Computed values

With WC, we obtain for PtNiGeSi [Pm] a density of states within about 0.2 eV of the Fermi energy of 0.352 states/eV per atom.
Calculations on D022 titanium trialuminide [I4/mmm] with PBEsol yield a density of states within about 0.2 eV of the Fermi energy of 0.431 states/eV per atom, an average v_F of 4.634 10⁵ m/s and a relative energy vs. the C2/m polymorph of -249.2 meV per atom.
Calculations on VNbCSi [R3m] with PBE yield a density of states within about 0.2 eV of the Fermi energy of 0.916 states/eV per atom and an average v_F of 3.445 10⁵ m/s.
With LDA, we obtain for Ta2CrC3 [Immm] a density of states within about 0.2 eV of the Fermi energy of 0.543 states/eV per atom, a spin polarization P close to the Fermi level of 30.07 % and a maximum local spin moment of 1.610 μB.
Calculations on SnZn3Te4 [P4/mmm] (at 1 GPa) with r2SCAN yield a density of states within about 0.2 eV of the Fermi energy of 0.260 states/eV per atom.
With r2SCAN, we obtain for fluorite-type CoSi2 [Fm-3m] (at 3 GPa) a density of states within about 0.2 eV of the Fermi energy of 0.315 states/eV per atom, an average v_F of 8.000 10⁵ m/s and a melting temperature T_m of 1987 K. Experiment gives CoSi2 (Fm-3m) at ambient pressure a melting point of 1330 °C.
With revPBE, we obtain for Zr2N [P42/mnm] a density of states within about 0.2 eV of the Fermi energy of 0.504 states/eV per atom.
With PBE, we obtain for PbGe3 [P-4m2] (on the lattice of SnGe3) a density of states within about 0.2 eV of the Fermi energy of 0.114 states/eV per atom.